Calculated properties

zinc-blende gallium phosphide, Te–Si defect pair (TeP–SiGa), charge 0, atom: Te with 3 Ga at 2.61 Å, part of the defect
functional: HSE06 ΔSCF on r²SCAN geometries
remark: such values missed their lab check, which had only other elements; one k-point can split like atoms by about 0.3 eV
Te 3d core-level binding energy shift relative to substitutional Te on the P site in charge state +1: -0.79 eV

zinc-blende CdTe (space group F-43m), Ge on Cd's site, charge 0, atom: Te with 3 Cd at 2.84 Å and 1 Ge at 2.89 Å, 2.9 Å from the defect
functional: r²SCAN ΔSCF
remark: such values missed their lab check, which had only other elements
ΔEB(Te 3d) relative to the perfect crystal: -0.11 eV
initial-state term of ΔEB(Te 3d) (defective minus perfect crystal): 0.04 eV
final-state contribution to the Te 3d core-level shift relative to the perfect crystal: -0.15 eV